Computed values

Compound & Space group & System & Method & Remark & ΔE_sub [eV] \\
\hline
α-CaAlF₅ & - & Pb_Al center, on 1 of 4 sublattice sites & PBE+D3(BJ) & - & 7.1 \\
monoclinic In₅GaP₆ & Pm, no. 6 & Cd_In center (site 1 of 5), on 1 of 10 sublattice sites & PBEsol+D3(BJ) & doubtful: it includes the strain energy of another functional's geometry & 1.0 \\
Sn2S2SeTe & P3m1 & Bi substituting for Te, under +1% of biaxial strain in the (0001) plane (on the ordered crystal's own axes), 1 in 4 & PET-OMat-S (machine-learned potential) & doubtful: it includes the strain energy of another functional's geometry & 0.2 \\
cubic diamond (C) & - & B_C center, on 1 of 54 sublattice sites & DFT-LDA & doubtful: it includes the strain energy of another functional's geometry & 1.2 \\
trigonal GeSi₂C₂Sn & P3m1, no. 156 & In_Si center (site 2 of 4), on 1 of 12 sublattice sites & GGA-PBEsol & - & 1.5 \\
hexagonal InGaO₃ & P6₃/mmc, no. 194 & Zn_Ga center, on 1 of 6 sublattice sites & PET-OMat-S (machine-learned potential) & - & 2.3 \\
trigonal Cd₆SSe₃Te₂ & P3m1, no. 156 & P_Te center (site 2 of 2), on 1 of 6 sublattice sites & SevenNet-l3i5 (machine-learned potential) & - & 1.0 \\
tetragonal Ba₂ScTaO₆ & P4/mmm, no. 123 & Cl_O center (next to 1 Ta), on 1 of 24 sublattice sites & GGA-PBEsol & doubtful: it includes the strain energy of another functional's geometry & 3.4 \\
YAl2 & Fd-3m & Lu substituting for Y, 1 in 8 & r²SCAN+SOC & - & 0.2 \\
tetragonal Si₂GeSn & P4̄m2, no. 115 & Bi_Ge center, on 1 of 8 sublattice sites & PET-OMAD-S (machine-learned potential) & - & 1.0 \\
orthorhombic GaAlAs₂ & Pmn2₁, no. 31 & Zn_Ga center, on 1 of 8 sublattice sites & PET-MAD-S 1.6+D3(BJ) (machine-learned potential) & - & 0.5 \\
wurtzite CdS & P6₃mc, no. 186 & As_S center, on 1 of 24 sublattice sites & GGA-PBEsol & - & 2.5 \\
cubic LuCu₅ & - & Pd_Cu center (16-fold site), on 1 of 20 sublattice sites & r²SCAN & - & -1.1 \\
cubic Cu & Fm3̄m, no. 225 & Pt_Cu center, on 1 of 27 sublattice sites & PET-OMAD-S (machine-learned potential) & - & -0.6 \\
trigonal WMoSe₂Te₂ & P3m1, no. 156 & Bi_Se center (next to 3 Mo), on 1 of 8 sublattice sites & rev-vdW-DF2 & - & 1.9 \\
trigonal Ti₂CrN₃ & P3̄m1, no. 164 & W_Cr center, on 1 of 4 sublattice sites & r²SCAN & doubtful: it includes the strain energy of another functional's geometry & 1.7 \\
L21 Co₂FeSi & - & Mn_Fe center, on 1 of 8 sublattice sites & r²SCAN+rVV10 & doubtful: it includes the strain energy of another functional's geometry & -0.7 \\
rhombohedral TlPF₆ & R3̄m, no. 166 & K_Tl center, on 1 of 4 sublattice sites & rev-vdW-DF2 & doubtful: it includes the strain energy of another functional's geometry & -2.3 \\
trigonal Zn₆SSe₅ & P3m1, no. 156 & P_S center, on 1 of 4 sublattice sites & r²SCAN & - & 2.4 \\
hexagonal MoZrS₄ & P6̄m2, no. 187 & Se_S center (next to 3 Mo), on 1 of 16 sublattice sites & PBE+D3(BJ) & - & 0.3 \\
orthorhombic Si₂N₂O & Cmc2₁, no. 36 & S_N center, on 1 of 12 sublattice sites & GGA-PBEsol & - & 4.9 \\
triclinic W₂MoS₆ & P1, no. 1 & Ta_Mo center, on 1 of 4 sublattice sites & PBE+D3(BJ) & - & -0.6 \\
triclinic In₂Ga₃AsN₄ & P1, no. 1 & Sn_Ga center (site 1 of 3), on 1 of 9 sublattice sites & r²SCAN & doubtful: it includes the strain energy of another functional's geometry & 1.9 \\
monoclinic Ti₃NbSi₈ & Cm, no. 8 & Hf_Ti center (site 1 of 2), on 1 of 6 sublattice sites & AM05 & doubtful: it includes the strain energy of another functional's geometry & 0.3 \\
trigonal TiSn₂Se₆ & P3̄m1, no. 164 & In_Sn center, on 1 of 8 sublattice sites & DFT-LDA & doubtful: it includes the strain energy of another functional's geometry & 0.1 \\
trigonal Ge₇C & P3m1, no. 156 & Si_Ge center (site 5 of 7), on 1 of 28 sublattice sites & SevenNet-0 (machine-learned potential) & - & -0.4 \\
cubic NbNiSi & F4̄3m, no. 216 & Pt_Ni center, on 1 of 8 sublattice sites & GGA-PBEsol & - & -0.3 \\
trigonal SiC & P3m1, no. 156 & P_Si center (site 3 of 5), on 1 of 20 sublattice sites & GGA-PBEsol & doubtful: it includes the strain energy of another functional's geometry & 1.6 \\
orthorhombic ZnSiO₃ & Imm2, no. 44 & P_O center (site 3 of 4), on 1 of 30 sublattice sites & GGA-PBEsol & - & 5.8 \\
monoclinic Hg₆Si₂O₇ & C2/m, no. 12 & Ge_Si center, on 1 of 4 sublattice sites & GGA-PBEsol & - & 3.4 \\
trigonal Ga₄SeS₃ & P3m1, no. 156 & As_Se center, biaxial ε_∥ = -2.4% on (0001), doping level 1/4 & PBE+D3(BJ) & doubtful & 1.7 \\
tausonite (SrTiO₃) & - & Sn_Ti center, on 1 of 8 sublattice sites & r²SCAN+rVV10 & - & 5.1 \\